First-principles data

short-circuited TiN(111)/Pca2_1-ZrO<sub>2</sub>(001)/TiN(111) heterostructure with each electrode terminated by its Ti plane, 8 cation planes thick, rock-salt TiN strained to fit the film, abrupt single-domain model, polarization counted from cubic fluorite, with 1 O added for each outermost cation at its top interface, polarized away from the top interface, planes counted from the interface that the polarization points away from / r2SCAN+rVV10 (remark: not checked against measurements) / average atoms-in-molecules (AIM) charge per cation in cation layer 1 2.67 e / average atoms-in-molecules (AIM) charge per cation in cation layer 2 2.68 e / average atoms-in-molecules (AIM) charge per cation in cation layer 3 2.68 e / average atoms-in-molecules (AIM) charge per cation in cation layer 4 2.68 e / average atoms-in-molecules (AIM) charge per cation in cation layer 5 2.68 e / average atoms-in-molecules (AIM) charge per cation in cation layer 6 2.68 e
a shorted capacitor of polar (Pca21) Hf0.5Zr0.5O2 (001) on Ti-ended TiN(111) and under Ir(111), 8 cation planes thick, ordered alloy, rock-salt TiN and fcc Ir strained to fit the film, abrupt single-domain model, polarization counted from cubic fluorite, polarized toward the top interface, planes counted from the interface that the polarization points away from / r2SCAN+rVV10 (remark: not checked against measurements; the top electrode is strained by up to 6.9%) / average atoms-in-molecules (AIM) charge per cation in cation layer 1 2.27 e / average atoms-in-molecules (AIM) charge per cation in cation layer 2 2.66 e / average atoms-in-molecules (AIM) charge per cation in cation layer 3 2.66 e / average atoms-in-molecules (AIM) charge per cation in cation layer 4 2.67 e / average atoms-in-molecules (AIM) charge per cation in cation layer 5 2.67 e / average atoms-in-molecules (AIM) charge per cation in cation layer 6 2.67 e